Formula & Space group & Method & Remark & Result \\
\hline
Ag-Zn-Al compound Ag4Zn2Al & I4/mmm, no. 139 & HSE & doubtful: it includes the strain energy of another functional's geometry & energy of formation 0.01 eV per atom \\
Y2Si & I4/mcm & GGA-PBEsol & - & lowest optical phonon at the zone centre (negative if imaginary) -122.6 cm⁻¹ \\
Ti5V & P-62m & r²SCAN+rVV10 & - & energy of formation 0.08 eV per atom \\
Al2AsSbO8 & Cmmm, no. 65 & LDA & - & lowest optical phonon at the zone centre (negative if imaginary) 157.0 cm⁻¹; mean electronic relative permittivity 4.019; long-wavelength refractive index (mean over directions) 2.005 \\